Computed values

Q: What does HSE06 + spin-orbit coupling give for AuSn2As3 (Cc, No. 9)?
A: The intrinsic σ/τ along the most conductive axis at 300 K is 15 ×10¹⁸ per Ω m s, the intrinsic σ/τ along the most conductive axis at 600 K is 22 ×10¹⁸ per Ω m s, the intrinsic σ/τ along the most conductive axis at 900 K is 31 ×10¹⁸ per Ω m s, the relaxation-time-normalized conductivity at 300 K (undoped, second-highest principal value) is 6.4 ×10¹⁸ per Ω m s, the relaxation-time-normalized conductivity at 600 K (undoped, second-highest principal value) is 11 ×10¹⁸ per Ω m s and the relaxation-time-normalized conductivity at 900 K (undoped, second-highest principal value) is 16 ×10¹⁸ per Ω m s.

Task: estimate the HSE06 + spin-orbit coupling result for BiInSe2 (R3m, No. 160).
Answer: intrinsic σ/τ along the a axis at 300 K 0.059 ×10¹⁸ per Ω m s, intrinsic σ/τ along the a axis at 600 K 0.81 ×10¹⁸ per Ω m s, intrinsic σ/τ along the a axis at 900 K 2.7 ×10¹⁸ per Ω m s, undoped conductivity σ along lattice vector c divided by scattering time τ at 300 K 0.030 ×10¹⁸ per Ω m s, undoped conductivity σ along lattice vector c divided by scattering time τ at 600 K 0.49 ×10¹⁸ per Ω m s and undoped conductivity σ along lattice vector c divided by scattering time τ at 900 K 2.0 ×10¹⁸ per Ω m s

Task: estimate the r²SCAN + spin-orbit coupling result for B1 yttrium monoantimonide (remark: The undoped crystal's own electrons and holes change the coefficient by 10 μV/K or more up to 10²¹ per cm³ at 300 K, up to 10²¹ at 600 K and up to 10²¹ at 900 K, and the second set's often at heavier doping and lower temperature too. Those values, of which some even have their sign reversed, hang on the overlap, and on giving electrons and holes the same relaxation time. r2SCAN can close a real gap. HSE06 gives these bands no gap).
Answer: electrical conductivity per relaxation time σ/τ of the undoped material at 300 K 98 ×10¹⁸ per Ω m s, electrical conductivity per relaxation time σ/τ of the undoped material at 600 K 99 ×10¹⁸ per Ω m s and electrical conductivity per relaxation time σ/τ of the undoped material at 900 K 100 ×10¹⁸ per Ω m s

Task: estimate the r²SCAN + spin-orbit coupling result for Ba2TeSe (Pmmn, No. 59).
Answer: intrinsic σ/τ along the a axis at 900 K 0.00011 ×10¹⁸ per Ω m s, undoped electrical conductivity over relaxation time along the b axis at 900 K 0.00014 ×10¹⁸ per Ω m s and undoped conductivity σ along lattice vector c divided by scattering time τ at 900 K 9.6e-05 ×10¹⁸ per Ω m s

Task: estimate the HSE06 + spin-orbit coupling result for Nb3S5 (P1, No. 1).
Answer: undoped electrical conductivity over relaxation time along the third principal axis at 300 K 1.9 ×10¹⁸ per Ω m s, undoped electrical conductivity over relaxation time along the third principal axis at 600 K 3.4 ×10¹⁸ per Ω m s and undoped electrical conductivity over relaxation time along the third principal axis at 900 K 5.2 ×10¹⁸ per Ω m s

Task: estimate the r²SCAN + spin-orbit coupling result for Cd3TeO6 (R-3) (remark: The undoped crystal's own electrons and holes change the coefficient by 10 μV/K or more up to 10¹⁸ per cm³ at 900 K, and the second set's often at heavier doping and lower temperature too. Those values hang on the gap, and on giving electrons and holes the same relaxation time. r2SCAN usually makes a gap too narrow. HSE06 gives these bands a gap of 2.44 eV).
Answer: intrinsic σ/τ along the a axis at 900 K 0.0036 ×10¹⁸ per Ω m s and undoped conductivity σ along lattice vector c divided by scattering time τ at 900 K 0.0034 ×10¹⁸ per Ω m s

Task: estimate the r²SCAN + spin-orbit coupling result for SiTe2 (P21/c) (remark: The undoped crystal's own electrons and holes change the coefficient by 10 μV/K or more up to 10¹⁸ per cm³ at 900 K, and the second set's often at heavier doping and lower temperature too. Those values hang on the gap, and on giving electrons and holes the same relaxation time. r2SCAN usually makes a gap too narrow. HSE06 gives these bands a gap of 1.17 eV).
Answer: electrical conductivity per relaxation time σ/τ of the undoped material at 600 K 0.0015 ×10¹⁸ per Ω m s and electrical conductivity per relaxation time σ/τ of the undoped material at 900 K 0.042 ×10¹⁸ per Ω m s

Q: What does r²SCAN + spin-orbit coupling give for HgCdO2 (C2/m, No. 12) (remark: The undoped crystal's own electrons and holes change the coefficient by 10 μV/K or more up to 10¹⁸ per cm³ at 900 K, and the second set's often at heavier doping and lower temperature too. Those values hang on the gap, and on giving electrons and holes the same relaxation time. r2SCAN usually makes a gap too narrow. HSE06 gives these bands a gap of 1.97 eV)?
A: The intrinsic σ/τ along the most conductive axis at 600 K is 0.0010 ×10¹⁸ per Ω m s, the intrinsic σ/τ along the most conductive axis at 900 K is 0.047 ×10¹⁸ per Ω m s, the relaxation-time-normalized conductivity at 600 K (undoped, second-highest principal value) is 0.00064 ×10¹⁸ per Ω m s, the relaxation-time-normalized conductivity at 900 K (undoped, second-highest principal value) is 0.029 ×10¹⁸ per Ω m s, the undoped electrical conductivity over relaxation time along the third principal axis at 600 K is 0.00047 ×10¹⁸ per Ω m s and the undoped electrical conductivity over relaxation time along the third principal axis at 900 K is 0.022 ×10¹⁸ per Ω m s.

Q: What does HSE06 + spin-orbit coupling give for BaAg2GeTe3S (P1)?
A: The electrical conductivity per relaxation time σ/τ of the undoped material at 300 K is 3.7e-06 ×10¹⁸ per Ω m s, the electrical conductivity per relaxation time σ/τ of the undoped material at 600 K is 0.0054 ×10¹⁸ per Ω m s and the electrical conductivity per relaxation time σ/τ of the undoped material at 900 K is 0.077 ×10¹⁸ per Ω m s.

Q: What does r²SCAN + spin-orbit coupling give for Bi4MgO8 (P-1) (remark: The undoped crystal's own electrons and holes change the coefficient by 10 μV/K or more up to 10¹⁹ per cm³ at 900 K, and the second set's often at heavier doping and lower temperature too. Those values hang on the gap, and on giving electrons and holes the same relaxation time. r2SCAN usually makes a gap too narrow. HSE06 gives these bands a gap of 1.68 eV)?
A: The electrical conductivity per relaxation time σ/τ of the undoped material at 600 K is 0.00031 ×10¹⁸ per Ω m s and the electrical conductivity per relaxation time σ/τ of the undoped material at 900 K is 0.018 ×10¹⁸ per Ω m s.

Q: What does r²SCAN + spin-orbit coupling give for Ag2HgSiTe2Se2 (C2) (remark: The undoped crystal's own electrons and holes change the coefficient by 10 μV/K or more up to 10¹⁸ per cm³ at 600 K and up to 10¹⁹ at 900 K, and the second set's often at heavier doping and lower temperature too. Those values, of which some even have their sign reversed, hang on the gap, and on giving electrons and holes the same relaxation time. r2SCAN usually makes a gap too narrow. HSE06 gives these bands a gap of 0.88 eV)?
A: The electrical conductivity per relaxation time σ/τ of the undoped material at 300 K is 7.7e-05 ×10¹⁸ per Ω m s, the electrical conductivity per relaxation time σ/τ of the undoped material at 600 K is 0.030 ×10¹⁸ per Ω m s and the electrical conductivity per relaxation time σ/τ of the undoped material at 900 K is 0.32 ×10¹⁸ per Ω m s.

Q: What does r²SCAN + spin-orbit coupling give for AgRhS2 (R-3m, No. 166) (remark: The undoped crystal's own electrons and holes change the coefficient by 10 μV/K or more up to 10¹⁸ per cm³ at 600 K and up to 10¹⁹ at 900 K, and the second set's often at heavier doping and lower temperature too. Those values, of which some even have their sign reversed, hang on the gap, and on giving electrons and holes the same relaxation time. r2SCAN usually makes a gap too narrow. HSE06 gives these bands a gap of 1.64 eV)?
A: The electrical conductivity per relaxation time σ/τ of the undoped material at 600 K is 0.0045 ×10¹⁸ per Ω m s and the electrical conductivity per relaxation time σ/τ of the undoped material at 900 K is 0.15 ×10¹⁸ per Ω m s.

Q: What does HSE06 + spin-orbit coupling give for Ag3Bi3TiS8 (R-3m, No. 166)?
A: The electrical conductivity per relaxation time σ/τ of the undoped material at 600 K is 0.0016 ×10¹⁸ per Ω m s and the electrical conductivity per relaxation time σ/τ of the undoped material at 900 K is 0.060 ×10¹⁸ per Ω m s.

Task: estimate the r²SCAN + spin-orbit coupling result for Ga4As3N (P-43m) (remark: The undoped crystal's own electrons and holes change the coefficient by 10 μV/K or more up to 10²¹ per cm³ at 300 K, up to 10²¹ at 600 K and up to 10²¹ at 900 K, and the second set's often at heavier doping and lower temperature too. Those values hang on the overlap, and on giving electrons and holes the same relaxation time. r2SCAN can close a real gap. HSE06 gives these bands no gap).
Answer: electrical conductivity per relaxation time σ/τ of the undoped material at 300 K 17 ×10¹⁸ per Ω m s, electrical conductivity per relaxation time σ/τ of the undoped material at 600 K 19 ×10¹⁸ per Ω m s and electrical conductivity per relaxation time σ/τ of the undoped material at 900 K 23 ×10¹⁸ per Ω m s

Q: What does r²SCAN + spin-orbit coupling give for Ag2InGaTe4 (I-4, No. 82) (remark: The undoped crystal's own electrons and holes change the coefficient by 10 μV/K or more up to 10¹⁸ per cm³ at 600 K and up to 10¹⁹ at 900 K, and the second set's often at heavier doping and lower temperature too. Those values hang on the gap, and on giving electrons and holes the same relaxation time. r2SCAN usually makes a gap too narrow. HSE06 gives these bands a gap of 0.93 eV)?
A: The electrical conductivity per relaxation time σ/τ of the undoped material at 300 K is 3.1e-05 ×10¹⁸ per Ω m s, the electrical conductivity per relaxation time σ/τ of the undoped material at 600 K is 0.015 ×10¹⁸ per Ω m s and the electrical conductivity per relaxation time σ/τ of the undoped material at 900 K is 0.15 ×10¹⁸ per Ω m s.

Task: estimate the r²SCAN + spin-orbit coupling result for LiGaSi (F-43m) (remark: The undoped crystal's own electrons and holes change the coefficient by 10 μV/K or more up to 10¹⁹ per cm³ at 600 K and up to 10²⁰ at 900 K, and the second set's often at heavier doping and lower temperature too. Those values hang on the gap, and on giving electrons and holes the same relaxation time. r2SCAN usually makes a gap too narrow. HSE06 gives these bands a gap of 0.54 eV).
Answer: electrical conductivity per relaxation time σ/τ of the undoped material at 300 K 0.013 ×10¹⁸ per Ω m s, electrical conductivity per relaxation time σ/τ of the undoped material at 600 K 0.70 ×10¹⁸ per Ω m s and electrical conductivity per relaxation time σ/τ of the undoped material at 900 K 3.3 ×10¹⁸ per Ω m s

Task: estimate the HSE06 + spin-orbit coupling result for zirconium disulphide (R-3m, No. 166).
Answer: electrical conductivity per relaxation time σ/τ of the undoped material at 900 K 0.00073 ×10¹⁸ per Ω m s

Q: What does HSE06 + spin-orbit coupling give for Ba2Ca2BiSbO (I4mm, No. 107)?
A: The electrical conductivity per relaxation time σ/τ of the undoped material at 300 K is 0.00063 ×10¹⁸ per Ω m s, the electrical conductivity per relaxation time σ/τ of the undoped material at 600 K is 0.073 ×10¹⁸ per Ω m s and the electrical conductivity per relaxation time σ/τ of the undoped material at 900 K is 0.44 ×10¹⁸ per Ω m s.

Q: What does HSE06 + spin-orbit coupling give for CuScS2 (P3m1)?
A: The electrical conductivity per relaxation time σ/τ of the undoped material at 900 K is 0.00013 ×10¹⁸ per Ω m s.

Task: estimate the r²SCAN + spin-orbit coupling result for AgScSnS4 (Imma) (remark: The undoped crystal's own electrons and holes change the coefficient by 10 μV/K or more up to 10¹⁹ per cm³ at 600 K and up to 10²⁰ at 900 K, and the second set's often at heavier doping and lower temperature too. Those values, of which some even have their sign reversed, hang on the gap, and on giving electrons and holes the same relaxation time. r2SCAN usually makes a gap too narrow. HSE06 gives these bands a gap of 0.92 eV).
Answer: electrical conductivity per relaxation time σ/τ of the undoped material at 300 K 0.0015 ×10¹⁸ per Ω m s, electrical conductivity per relaxation time σ/τ of the undoped material at 600 K 0.14 ×10¹⁸ per Ω m s and electrical conductivity per relaxation time σ/τ of the undoped material at 900 K 0.81 ×10¹⁸ per Ω m s

Q: What does r²SCAN + spin-orbit coupling give for Mg6Sn2Si (Immm, No. 71) (remark: The undoped crystal's own electrons and holes change the coefficient by 10 μV/K or more up to 10¹⁸ per cm³ at 300 K, up to 10¹⁹ at 600 K and up to 10²⁰ at 900 K, and the second set's often at heavier doping and lower temperature too. Those values, of which some even have their sign reversed, hang on the gap, and on giving electrons and holes the same relaxation time. r2SCAN usually makes a gap too narrow. HSE06 gives these bands a gap of 0.26 eV)?
A: The electrical conductivity per relaxation time σ/τ of the undoped material at 300 K is 0.038 ×10¹⁸ per Ω m s, the electrical conductivity per relaxation time σ/τ of the undoped material at 600 K is 1.0 ×10¹⁸ per Ω m s and the electrical conductivity per relaxation time σ/τ of the undoped material at 900 K is 4.4 ×10¹⁸ per Ω m s.

Task: estimate the HSE06 + spin-orbit coupling result for Ag2SnTeS2 (Imm2, No. 44).
Answer: intrinsic σ/τ along the a axis at 600 K 0.00056 ×10¹⁸ per Ω m s, intrinsic σ/τ along the a axis at 900 K 0.023 ×10¹⁸ per Ω m s, undoped electrical conductivity over relaxation time along the b axis at 600 K 0.00021 ×10¹⁸ per Ω m s, undoped electrical conductivity over relaxation time along the b axis at 900 K 0.0082 ×10¹⁸ per Ω m s, undoped conductivity σ along lattice vector c divided by scattering time τ at 600 K 0.00039 ×10¹⁸ per Ω m s and undoped conductivity σ along lattice vector c divided by scattering time τ at 900 K 0.015 ×10¹⁸ per Ω m s

Q: What does r²SCAN + spin-orbit coupling give for tetragonal PdO (P42/mmc) (remark: The undoped crystal's own electrons and holes change the coefficient by 10 μV/K or more up to 10²¹ per cm³ at 300 K, up to 10²¹ at 600 K and up to 10²¹ at 900 K, and the second set's often at heavier doping and lower temperature too. Those values hang on the overlap, and on giving electrons and holes the same relaxation time. r2SCAN can close a real gap)?
A: The electrical conductivity per relaxation time σ/τ of the undoped material at 300 K is 34 ×10¹⁸ per Ω m s, the electrical conductivity per relaxation time σ/τ of the undoped material at 600 K is 43 ×10¹⁸ per Ω m s and the electrical conductivity per relaxation time σ/τ of the undoped material at 900 K is 53 ×10¹⁸ per Ω m s.

Q: What does r²SCAN + spin-orbit coupling give for orthorhombic barium indium oxide?
A: The electrical conductivity per relaxation time σ/τ of the undoped material at 900 K is 0.00094 ×10¹⁸ per Ω m s.